Simulation summary

When an In atom (with a share of the trapped electrons; neighbours O at 2.07, 2.12 and 2.23 Å; nearest metal Ga at 2.67 Å; 1.41 Å from the defect) at an O vacancy (charge 0; the missing O was bonded to 1 In, 1 Ga and 1 Zn; nearest metals In at 1.4 Å, Ga at 1.4 Å, Zn at 2.6 Å, Zn at 3.4 Å and Zn at 3.5 Å) in amorphous InGaZnO4 with a low mass density of 5.24 g cm⁻³ is calculated with LAK ΔSCF on r2SCAN geometries (remark: not checked against measurements; a learned potential made the glass), the In 3d chemical shift in binding energy, referenced to the average of all In sites in the defect-free film is 0.07 eV.